Crystal & Method & Remark & Result \\
\hline
Fe$_{80}$P$_9$Ta$_6$B$_5$ glass & DFT-r2SCAN & a learned potential made the glass & mass density ρ$_m$ 8.178 g/cm^3; mean coordination number ⟨r⟩ 12.4; average bond distance 2.573 Å; ΔE$_f$ -0.00670 eV/atom \\
amorphous Al$_2$O$_3$–ZrO$_2$ (47.1 mol% Al$_2$O$_3$, 52.9 mol% ZrO$_2$) & r2SCAN+rVV10 & a learned potential made the glass & mass density ρ$_m$ 4.186 g/cm^3; elastic modulus 156 GPa; mean cationic coordination number ⟨CN⟩ 5.32; average bond distance 1.952 Å; ΔE$_f$ -3.39 eV/atom \\
Co$_{78}$B$_{22}$ glass & DFT-r2SCAN & a learned potential made the glass & mass density ρ$_m$ 8.320 g/cm^3; mean coordination number ⟨r⟩ 12.2; average bond distance 2.394 Å; ΔE$_f$ 0.0293 eV/atom \\
amorphous Hf52Sr19Si18Zr11 oxide & r2SCAN+rVV10 & a learned potential made the glass & mass density ρ$_m$ 6.654 g/cm^3; elastic modulus 99.5 GPa; mean cationic coordination number ⟨CN⟩ 6.07; average bond distance 2.173 Å; ΔE$_f$ -3.53 eV/atom \\
amorphous Se$_{71}$Ga$_{17}$Si$_{12}$ & r2SCAN+rVV10 & a learned potential made the glass & mass density ρ$_m$ 4.115 g/cm^3; elastic modulus 19.7 GPa; mean coordination number ⟨r⟩ 2.73; average bond distance 2.370 Å; ΔE$_f$ -0.365 eV/atom \\
amorphous Ni67Ta17La16 & DFT-r2SCAN & a learned potential made the glass & mass density ρ$_m$ 9.854 g/cm^3; mean coordination number ⟨r⟩ 11.4; average bond distance 2.749 Å; ΔE$_f$ -0.147 eV/atom \\
amorphous Si$_{50}$Te$_{20}$Se$_{19}$Sb$_{11}$ & r2SCAN+rVV10 & a learned potential made the glass & mass density ρ$_m$ 3.893 g/cm^3; elastic modulus 33.8 GPa; mean coordination number ⟨r⟩ 3.12; average bond distance 2.451 Å; ΔE$_f$ -0.0285 eV/atom \\
Co$_{88}$Y$_{12}$ glass & DFT-r2SCAN & a learned potential made the glass & mass density ρ$_m$ 7.964 g/cm^3; mean coordination number ⟨r⟩ 12.2; average bond distance 2.632 Å; ΔE$_f$ 0.0385 eV/atom \\
amorphous Te$_{86}$Ge$_{14}$ & r2SCAN+rVV10 & a learned potential made the glass & mass density ρ$_m$ 5.532 g/cm^3; elastic modulus 19.1 GPa; mean coordination number ⟨r⟩ 2.46; ΔE$_f$ 0.0929 eV/atom \\
amorphous Te$_{64}$Se$_{31}$Ge$_5$ & r2SCAN+rVV10 & a learned potential made the glass & mass density ρ$_m$ 5.331 g/cm^3; elastic modulus 17.7 GPa; mean coordination number ⟨r⟩ 2.29; average bond distance 2.679 Å; ΔE$_f$ 0.0691 eV/atom \\
amorphous Hf52La25Si23 oxide & r2SCAN+rVV10 & a learned potential made the glass & mass density ρ$_m$ 7.010 g/cm^3; elastic modulus 105 GPa; mean cationic coordination number ⟨CN⟩ 5.93; average bond distance 2.150 Å; ΔE$_f$ -3.58 eV/atom \\
amorphous Al$_2$O$_3$–La$_2$O$_3$–ZrO$_2$ (52.3 mol% Al$_2$O$_3$, 34.6 mol% La$_2$O$_3$, 13.1 mol% ZrO$_2$) & r2SCAN+rVV10 & a learned potential made the glass & mass density ρ$_m$ 4.715 g/cm^3; elastic modulus 104 GPa; mean cationic coordination number ⟨CN⟩ 5.48; average bond distance 2.155 Å; ΔE$_f$ -3.47 eV/atom \\
amorphous ZnO-Ga$_2$O$_3$-In$_2$O$_3$ (molar ratio 76.5:13.6:9.9) & r2SCAN+rVV10 & a learned potential made the glass & mass density ρ$_m$ 5.742 g/cm^3; elastic modulus 95.3 GPa; mean cationic coordination number ⟨CN⟩ 4.51; average bond distance 2.002 Å; ΔE$_f$ -1.70 eV/atom \\
amorphous SiO$_2$-K$_2$O (molar ratio 88.3:11.7) & r2SCAN+rVV10 & a learned potential made the glass & mass density ρ$_m$ 2.301 g/cm^3; elastic modulus 53.7 GPa; mean cationic coordination number ⟨CN⟩ 4.66; average bond distance 2.042 Å; ΔE$_f$ -2.90 eV/atom \\
amorphous La$_{0.44}$Si$_{0.36}$Ta$_{0.13}$Al$_{0.07}$O$_{1.68}$N$_{0.09}$ & a learned potential & - & ρ$_{mass}$ 5.141 g/cm^3; number density n 68.63 atoms/nm³; mean cationic coordination number 5.721 \\
amorphous As24Sb11.5Se64.5 & a learned potential & - & ρ$_{mass}$ 4.548 g/cm^3; number density n 33.03 atoms/nm³; average coordination 2.419 \\
amorphous SnO$_2$–Al$_2$O$_3$–GeO$_2$ (62.5 mol% SnO$_2$, 25 mol% Al$_2$O$_3$, 12.5 mol% GeO$_2$) & r2SCAN+rVV10 & a learned potential made the glass & mass density ρ$_m$ 5.361 g/cm^3; elastic modulus 132 GPa; mean cationic coordination number ⟨CN⟩ 5.35; average bond distance 1.961 Å; ΔE$_f$ -2.26 eV/atom \\
amorphous SiO$_2$–La$_2$O$_3$–MgO (69.1 mol% SiO$_2$, 23.5 mol% La$_2$O$_3$, 7.4 mol% MgO) & a learned potential & - & ρ$_{mass}$ 4.075 g/cm^3; number density n 68.89 atoms/nm³; mean cationic coordination number 5.30 \\
amorphous Hf45Ba22Ti20Zr13 oxide & r2SCAN+rVV10 & a learned potential made the glass & mass density ρ$_m$ 6.873 g/cm^3; elastic modulus 99.9 GPa; mean cationic coordination number ⟨CN⟩ 6.50; average bond distance 2.280 Å; ΔE$_f$ -3.59 eV/atom \\
amorphous Ti72Si28 oxide & r2SCAN+rVV10 & a learned potential made the glass & mass density ρ$_m$ 3.342 g/cm^3; elastic modulus 92.5 GPa; mean cationic coordination number ⟨CN⟩ 5.00; average bond distance 1.859 Å; ΔE$_f$ -3.17 eV/atom \\
amorphous Zr67B33 & DFT-r2SCAN & a learned potential made the glass & mass density ρ$_m$ 6.141 g/cm^3; mean coordination number ⟨r⟩ 11.4; average bond distance 2.894 Å; ΔE$_f$ -0.250 eV/atom \\
amorphous S$_{55}$Ge$_{25}$Sb$_{20}$ & r2SCAN+rVV10 & a learned potential made the glass & mass density ρ$_m$ 3.750 g/cm^3; elastic modulus 24.1 GPa; mean coordination number ⟨r⟩ 2.71; average bond distance 2.392 Å; ΔE$_f$ -0.200 eV/atom \\
Co$_{67}$Ta$_{20}$Hf$_{13}$ glass & DFT-r2SCAN & a learned potential made the glass & mass density ρ$_m$ 12.24 g/cm^3; mean coordination number ⟨r⟩ 12.4; average bond distance 2.674 Å; ΔE$_f$ -0.0287 eV/atom \\
amorphous SiO$_2$–La$_2$O$_3$ (68.4 mol% SiO$_2$, 31.6 mol% La$_2$O$_3$) & a learned potential & - & ρ$_{mass}$ 4.467 g/cm^3; number density n 67.84 atoms/nm³; mean cationic coordination number 5.615 \\